DFT results

Y$_2$C$_3$N$_6$ (C2/m, #12)
functional: r2SCAN
average distance between Y and its 7 nearest neighbours: 2.429 Å